Simulation summary

Crystal & Space group & Case & Method & Result & experimental value \\
\hline
Cu$_{2}$Ca & P6$_{3}$/mmc, no. 194 & - & DFT (r2SCAN) & formation enthalpy -0.08 eV atom⁻¹ & - \\
CsCuO2F4 & C2/m & - & BSE on r2SCAN & O K-edge linear dichroism 19.70 Mb; BSE core-exciton binding energy of the first O K-edge peak 3.5 eV & - \\
Pa$_{2}$Te & P4/nmm, no. 129 & - & r2SCAN+D4 & bulk elastic modulus 90 GPa & - \\
InK$_{5}$Se$_{4}$ & Pbca, no. 61 & (1 1 1) facet & r2SCAN+rVV10 & ionization energy 3.03 eV & - \\
RuTiP & P$\bar{6}$2m, no. 189 & - & r2SCAN+rVV10 & magnetization M 0.00 μ_B/atom & - \\
In$_{3}$LiAs$_{2}$Se$_{2}$ & P$\bar{4}$m2, no. 115 & - & r2SCAN+rVV10 & bulk elastic modulus 46 GPa & - \\
SnBa$_{3}$S & R3c, no. 161 & - & DFT (r2SCAN) & average volume per atom 42.2 Å3/atom & - \\
Zn5O4F2 & Amm2 & - & DFT (r2SCAN) & density ρ 4.87 g cm⁻³; energy relative to competing phases 132 meV atom⁻¹; E$_{coh}$ per atom 3.63 eV atom⁻¹ & - \\
AgGeAsSe3 & Cc & - & DFT (r2SCAN) & formation enthalpy -0.17 eV atom⁻¹ & - \\
ScAuTe$_{2}$ & P$\bar{3}$m1, no. 164 & - & r2SCAN+rVV10 & formation enthalpy -0.77 eV atom⁻¹ & - \\
TaTi$_{3}$Mg$_{8}$CO$_{7}$N$_{4}$ & P3m1, no. 156 & - & DFT (r2SCAN) & formation enthalpy -2.39 eV atom⁻¹ & - \\
SnCaSr$_{2}$BaSeS$_{4}$ & P1, no. 1 & - & r2SCAN+rVV10 & formation enthalpy -2.02 eV atom⁻¹ & - \\
Ta$_{7}$Cu$_{6}$LuO$_{22}$ & C2, no. 5 & (0 0 1) facet & r2SCAN+U & E$_{surf}$ 1.26 J m-2 & - \\
CaTe$_{2}$ & Pa$\bar{3}$, no. 205 & (1 0 0) facet & r2SCAN+rVV10 & ionization energy 5.43 eV & - \\
Al$_{2}$BeO$_{4}$ & Fd$\bar{3}$m, no. 227 & - & DFT (r2SCAN) & formation enthalpy -3.18 eV atom⁻¹ & Al2BeO4 (Pnma): formation enthalpy = -549.4 kcal/mol (298 K) \\
PbAs$_{2}$Te$_{4}$ & C2/m, no. 12 & - & r2SCAN+rVV10 & density ρ 6.55 g cm⁻³; energy relative to competing phases 50 meV atom⁻¹; E$_{coh}$ per atom 2.84 eV atom⁻¹ & - \\
TaC & P6$_{3}$/mmc, no. 194 & (20$\bar{2}$1) facet & DFT (PBEsol) & E$_{surf}$ 2.99 J m-2 & TaC (phase not stated): mean surface energy = 1.29 J/m² (1373 K) \\
Re2SiO6 & P-31m & temperature: 300, mass of: Si, mass: 72.6 & Boltzmann equation in r2SCAN, with Si's mass set to 72.6 & orientation-averaged phonon thermal conductivity at 300 K from the Boltzmann transport equation using r²SCAN and a modified mass for one element 49.35 W/(m K); largest principal value of the r2SCAN BTE lattice thermal conductivity tensor at 300 K with the mass of one element artificially altered 51.88 W/(m K); r2SCAN BTE phonon thermal conductivity κ$_{ph}$ in the direction of poorest heat conduction at 300 K, with one element assigned a different mass 44.27 W/(m K); ratio of maximum to minimum directional lattice thermal conductivity at 300 K from the Boltzmann transport equation with r2SCAN and an altered atomic mass for one element 1.17; direction-averaged κ$_{L}$ at 300 K without isotope scattering (r2SCAN phonon BTE, modified atomic mass for one element) 50.04 W/(m K); average phonon linewidth-to-frequency ratio at 300 K from the r2SCAN Boltzmann transport equation with the mass of one element modified 0.40 % & - \\
MnGeP$_{2}$ chalcopyrite & - & - & DFT (r2SCAN) & average volume per atom 20.6 Å3/atom & - \\
OsPS & P21/c & (100) surface & r2SCAN+rVV10 & E$_{surf}$ 1.58 J m-2 & - \\
TaHfBa$_{2}$O$_{6}$ & Fm$\bar{3}$m, no. 225 & (1 0 0) facet & r2SCAN+rVV10 & E$_{surf}$ 1.45 J m-2 & - \\
LaTeS & P4/nmm, no. 129 & - & DFT (r2SCAN) & rigidity modulus 31 GPa; modulus of elasticity 80 GPa & - \\
SiS2 & P-4m2 & - & hybrid DFT (HSE06) & calculated minimum direct energy gap 3.07 eV & - \\
Gd$_{2}$Po$_{2}$O$_{7}$ & Fd$\bar{3}$m, no. 227 & - & HSE06, on the structure from r2SCAN & high-frequency dielectric constant (HSE06) 5.45 & - \\